{"compound": "MnO3Sr2", "space_group": "Pnma, no. 62", "method": "r2SCAN meta-GGA", "maximum local magnetic moment [μB]": 3.67, "saturation magnetization [T]": 0.00, "E(lowest non-FM order) − E(FM) [meV per magnetic atom]": -85}